DFT results

compound	symmetry	case	experiment	theory	remark	result
CsRbSiBrI5	Imm2, no. 44	+2.4% biaxial strain parallel to (001), zero out-of-plane strain	-	DFT (r2SCAN)	doubtful	direction-averaged hole mass m_h (harmonic mean) 1.037 m_0
ordered W0.5Mo0.5Se1.75Te0.25	P3m1, no. 156	(0001)-plane biaxial strain: +3%	-	HSE06@PBE	-	calculated band gap 0.95 eV
PrNi2B2C	I4/mmm, no. 139	-	-	DFT (r2SCAN)	-	magnetization M 0.37 μB/atom
NiWO4	P2/c	spins ferromagnetic	NiWO4 (P2/c): formation enthalpy = -1128.4 kJ/mol (298 K)	DFT-PBE	-	formation energy -1.64 eV atom⁻¹
ReSSe	R3m, no. 160	-	-	DFT (LDA)	-	density of electronic states g(E) within roughly 0.2 eV on either side of the Fermi level 0.669 states/eV per atom; mean Fermi speed 3.583 10⁵ m/s; Voigt–Reuss–Hill shear modulus 34.04 GPa; Young's modulus E in the Hill approximation 85.62 GPa; elastic constant C11 157.9 GPa; elastic constant C12 13.48 GPa
ordered InGa0.5Al0.5O3	R3, no. 146	-	-	SevenNet-0+D3(BJ) (machine-learned potential)	-	formation energy -2.04 eV atom⁻¹
Ge2Sb2Se2Te3	Cm	+4.5% biaxial strain in the (001) plane	-	MACE-MPA-0 (machine-learned potential)	-	atomic volume 33.3 A^3/atom
Bi2RuAlO6	R-3, no. 148	-	-	DFT (r2SCAN)	-	density of electronic states g(E) within roughly 0.2 eV on either side of the Fermi level 0.414 states/eV per atom; spin polarisation near the Fermi level -99.93 %; largest atomic spin magnetic moment 0.750 μ_B